Calculated properties

Si(110), with one H on each top Si atom, etch step (*Si)(*SiH)2Si• + CH2F2(g) → (*Si)(*SiH)2SiF + CH2F(g) (the dangling bond taking F from CH2F2), 1.25 nm² cell
functional: HSE06-D3(BJ)//r²SCAN+rVV10 with a CCSD(T) cluster correction
remark: not checked against measurements
E_ads of the reactant (negative if bound): -0.13 eV
relative energy of the separated products (separated reactants = 0): -0.60 eV
reaction energy from separated reactants to adsorbed products: -0.71 eV
energy required to desorb the volatile reaction product: 0.11 eV

a-Al3O3N, reaction Al-O + HBr → Al-Br + H-O of one molecule with one Al-O bond, for one typical Al–O bond of length 1.79 Å, Al bound to 2 O and 2 N, departing O bound to 3 Al, Al–O–Al angles of 119° and 139° to this bond
functional: r²SCAN+rVV10
remark: this method missed its lab check on reaction energies; a learned potential made the glass; other bonds change too; the search is unsure in glasses with a metal; the molecule falls apart with no barrier; includes a lasting rearrangement of the glass
E(product) − E(empty glass) − E(free molecule): 3.79 eV

deposition of solid W from gaseous W(CO)6 and HCHO by W(CO)6 + 18 HCHO → W + 6 C2H6 + 12 CO2, with all other species gaseous
functional: r²SCAN+rVV10//rev-vdW-DF2
remark: this method missed its lab check, putting depositions too far uphill
electronic energy of reaction: -27.61 eV
reaction free energy at 200 °C with each gas at 1 bar: -23.88 eV
reaction free energy at 300 °C with each gas at 1 bar: -23.37 eV
reaction free energy at 400 °C with each gas at 1 bar: -22.85 eV

C in Fd-3m, Hg on C's site, charge 0, spin 1, about C2v symmetry, nucleus: C with 4 C at 1.52 to 1.55 Å, 2.28 Å from the atom with the most spin, mean of 6 alike
functional: DD-PBE0 on HSE06 geometries
isotropic ¹³C hyperfine coupling constant: 15.9 MHz
¹³C anisotropic hyperfine parameter b (A∥ = a + 2b): 2.25 MHz
integrated spin magnetization in the atom's Voronoi volume: 0.034 electrons

amorphous Ga-Zn oxide (Ga:Zn = 5:1), Ga atom (neighbours O at 1.87, 1.88, 1.90, 1.95 and 2.18 Å; nearest metal Ga at 2.91 Å; 6.79 Å from the defect) at an O vacancy (charge +1; the missing O was bonded to 4 Ga; nearest metals Ga at 1.8 Å, Ga at 2.0 Å, Ga at 2.2 Å, Ga at 2.4 Å and Ga at 3.0 Å)
functional: DFT (r2SCAN)
remark: a learned potential made the glass; this form is never the stable one in HSE06
s-orbital spin population in the atom's PAW sphere: 0.006 electrons
p-orbital spin population in the atom's PAW sphere: 0.004 electrons
d-orbital spin population in the atom's PAW sphere: 0.001 electrons

the reaction CH3CH(CH3)OH* → CH3CH(CH3)O* + H* on Ru(0001) precovered with 9.8 O per nm², 1.02 nm² cell
functional: rev-vdW-DF2
O-H bond length in the transition state (breaking bond): 1.53 Å
abs(ν_imag) at the TS, rigid slab: 1000 cm^-1
net atomic Bader charges summed over the adsorbate in the transition state: -0.24 e
ZPE(TS) − ZPE(reactant state): -0.21 eV

CoSi2 in Fm-3m, randomly placed In atoms on Si sites, 2.9 per 100 lattice sites, or 4% of the Si sites, atoms at rest, averaged over directions
functional: r²SCAN + Kubo-Greenwood on PBEsol geometries
residual resistivity ρ0: 10.6 μΩ-cm
specific residual resistivity of the defects ρ0/c: 3.7 μΩ cm per % of sites

monoclinic ZrO2 in P21/c, Ta on Zr's site next to a vacancy of O, charge +1, on the O site with 4 Zr at 2.15 to 2.27 Å, atom: O with 1 Ta at 1.94 Å and 2 Zr at 2.15 to 2.18 Å, 1.9 Å from the defect
functional: DFT (r2SCAN)
remark: the vacancy's electrons may be shared out unevenly
net Bader charge on O in the ground state: -1.27 e
change in O Bader charge relative to the perfect crystal: 0.03 e

zinc oxide (ZnO), sulfur hopping between interstitial positions, path: the lowest for long-range travel within one plane, charge +2
functional: DFT (r2SCAN)
remark: a rival form or path lies close; not checked against measurements
migration volume (positive if pressure raises the barrier): -5.5 Å³
strain derivative of the migration barrier for biaxial strain in the (001) plane (tensile positive): 75 meV/%
minimum strain derivative of the migration barrier over orientations, uniaxial stress along [100] (tensile strain positive): -3 meV/%
largest (most positive) strain coefficient of the migration energy among orientations, under uniaxial tension along [100]: 50 meV/%

fluorinated bixbyite Y2O3(111), with 3.1 bridging F per nm², surface Y atom (bonded to 5 O, and to 2 O of the adsorbate; 1.4 Å below the adsorbate-free surface's top heavy atom) beside reacted acetylacetone (enol) (split into C5H7O2 (on Y) and H (on O)), coverage 0.52 per nm²
functional: r²SCAN+rVV10
remark: other products may be lower
minimum bond distance r_min(Y–O): 2.18 Å
largest bonded Y–O distance: 2.48 Å
shortest Y(surface)–O(adsorbate) bond length: 2.30 Å
longest Y–O bond length to the adsorbate: 2.59 Å

substitutional Pt on the Mo site in amorphous MoN, unweighted average over sites
functional: DFT (r2SCAN)
remark: a learned potential made the glass
net atomic charge of Pt from Bader analysis: 0.09 e
volume enclosed by the zero-flux surfaces around Pt: 16.3 Å³
magnetic moment on Pt: 0 Bohr magnetons
nearest-neighbor distance of Pt: 2.05 Å

reaction AlCl3* → AlCl2* + Cl* on Al/Ni-terminated NiAl(110) precovered with 3.0 (EtCp) per nm², supercell area of 1.64 nm²
functional: r²SCAN+rVV10//rev-vdW-DF2
remark: the same calculation in rev-vdW-DF2 missed its lab check on clean surfaces' barriers; any barrier to entering the layer is left out
energy of the activated complex relative to the reactant in the gas phase: -1.11 eV

cubic zinc sulfide, silicon on the sulfur site
functional: hybrid DFT (HSE06)
nearest-neighbour distance dNN of Si (neighbour: S), charge +4: 2.26 Å
silicon displacement from the lattice site in the +4 charge state: 2.01 Å
nearest-neighbour distance dNN of Si (neighbour: S), charge +2: 2.28 Å
silicon displacement from the lattice site in the +2 charge state: 1.47 Å
nearest-neighbour distance dNN of Si (neighbour: Zn), charge +1: 2.54 Å
silicon displacement from the lattice site in the +1 charge state: 0.01 Å

(101)-oriented α-cristobalite SiO2 with a single-silanol surface concentration of 4.9 × 10¹⁴ cm⁻², C atom (in C8H24GeO2SbSi2; bonded to 3 H and O; one of 2 alike) of the adsorbed product of the step O-Ge(OMe)3* + Sb(SiMe3)3 → O-Ge(OMe)2(Sb(SiMe3)2)* + SiMe3(OMe) (earlier: Ge(OMe)4 binds at O-H and loses OMe as MeOH), areal coverage of 0.61 per square nanometer
functional: HSE06 ΔSCF on r²SCAN+rVV10 geometries
remark: its lab check passed, but had no case like this; the product may have lower forms; less sure, as electrons probably drifted into a level that the hole pulls down
C 1s core-level binding energy (CLBE, from the surface's pre-adsorption vacuum level, aligned to one measured peak): 291.90 eV

hafnon (hafnium silicate), boron–boron defect pair (B_{Si}–B_{Si}), charge -1, spin 1/2, about C1 symmetry, nucleus: O with 1 B at 1.44 Å and 2 Hf at 2.13 to 2.21 Å, 2.48 Å from the atom with the most spin
functional: hybrid DFT (HSE06)
remark: this charge is never the stable one
smallest-magnitude principal value of the ¹⁷O hyperfine tensor: 4.07 MHz
¹⁷O principal hyperfine coupling constant (middle by magnitude): 4.22 MHz
¹⁷O principal hyperfine coupling constant (largest in magnitude): -22.1 MHz
core-polarization contribution to the ¹⁷O isotropic hyperfine coupling constant: 7.13 MHz

Si2Cl6/NiSi2(111) (Si termination, CO precoverage 5.2 nm⁻²), supercell area of 1.15 nm²
functional: r²SCAN+rVV10//rev-vdW-DF2
remark: the same calculation in rev-vdW-DF2 missed its lab check on clean surfaces
adsorption energy E_ads (negative = bound): -0.66 eV
ΔE_ads relative to the clean surface (positive = weaker adsorption): -0.15 eV